DFT results

[HSE06-D3(BJ)//r2SCAN+rVV10] single-silanol-terminated (101) surface of α-cristobalite SiO2 with a hydroxyl density of 4.9 nm⁻², etch step (*O)2Si(OH)2 + HCOOH(g) → (*O)Si(OCHO)(OH)2 + *OH (HCOOH breaking the Si-O back bond; once the site has reacted with 1 H2O), computational cell spanning 1.63 nm² in the surface plane: calculated pre-reaction bandgap of the thin slab with surface states = 7.73 eV, energy of the highest occupied state of the initial slab, referenced to vacuum = -9.36 eV, vacuum-aligned LUMO level of the starting slab = -1.63 eV, calculated gap between the highest occupied and lowest unoccupied levels of the thin slab at the TS, including surface states = 6.65 eV, calculated thin-slab band gap including surface states with the products adsorbed = 7.32 eV
[HSE06-D3(BJ)//r2SCAN+rVV10] (111)-oriented silicon in which every top surface atom carries one H atom, etch step (*Si)3Si(NH2) + H2O(g) → (*Si)2Si(NH2)(OH) + *SiH (H2O breaking the Si-Si back bond), computational cell spanning 1.15 nm² in the surface plane (remark: its k-points omit Γ, so the gap may be too wide): calculated pre-reaction bandgap of the thin slab with surface states = 1.85 eV, energy of the highest occupied state of the initial slab, referenced to vacuum = -5.04 eV, vacuum-aligned LUMO level of the starting slab = -3.19 eV, calculated gap between the highest occupied and lowest unoccupied levels of the thin slab at the TS, including surface states = 1.56 eV, calculated thin-slab band gap including surface states with the products adsorbed = 1.91 eV